With vdW-DF3-opt1, we obtain for a (010)-oriented surface of MgPt<sub>2</sub>Sn<sub>3</sub>Sr<sub>2</sub> (No. 8) (11.1 Å slab) (remark: doubtful: it includes the strain energy of another functional's geometry) a surface energy σ of 1.1 J/m².
With DFT-r2SCAN, we obtain for a (001)-oriented surface of FNSr<sub>2</sub> (No. 227) (5.3 Å slab) a surface energy σ of 0.5 J/m².
With optB88-vdW, we obtain for a (010)-oriented surface of LiO<sub>3</sub> (No. 44) (7.5 Å slab) (remark: doubtful: it includes the strain energy of another functional's geometry) a surface energy σ of 0.7 J/m².
Calculations on a (110)-oriented surface of AlMgPt<sub>2</sub> (No. 123) (4.1 Å slab) with HSE12s+SOC (remark: doubtful: it includes the strain energy of another functional's geometry) yield a surface energy σ of 1.6 J/m².
Calculations on a (110)-oriented surface of AlPtY<sub>2</sub> (No. 123) (12.5 Å slab) with DFT-PBEsol yield a surface energy σ of 1.3 J/m².
Calculations on the (001) surface of Sr2P (Fd-3m) (9.3 Å film) with r2SCAN+D3(BJ) yield a surface energy σ of 0.5 J/m².
With DFT (LDA), we obtain for a (10-10)-oriented surface of Cu<sub>3</sub>Ge<sub>2</sub>La (No. 194) (3.5 Å slab) (remark: doubtful: it includes the strain energy of another functional's geometry) a surface energy σ of 1.5 J/m².
Calculations on the (100) surface of Zr2N2O (C2/m) (15.6 Å film) with SevenNet-0 (machine-learned potential) yield a surface energy σ of 1.2 J/m².
Calculations on a (11-20)-oriented surface of CoNi<sub>2</sub>Si<sub>4</sub>Ti<sub>2</sub> (No. 156) (5.8 Å slab) with BEEF-vdW (remark: doubtful: it includes the strain energy of another functional's geometry) yield a surface energy σ of 2.0 J/m².
Calculations on a (110)-oriented surface of In<sub>4</sub>PtSr (No. 63) (8.8 Å slab) with DFT-HSE06 (remark: doubtful: it includes the strain energy of another functional's geometry) yield a surface energy σ of 0.8 J/m².
Calculations on a (100)-oriented surface of Cu<sub>2</sub>Se<sub>3</sub>Si (No. 36) (11.5 Å slab) with HISS (remark: doubtful: it includes the strain energy of another functional's geometry) yield a surface energy σ of 0.2 J/m².
With DFT-r2SCAN, we obtain for the (100) surface of V7Cr (I4/mmm) (10.4 Å film) a surface energy σ of 2.7 J/m².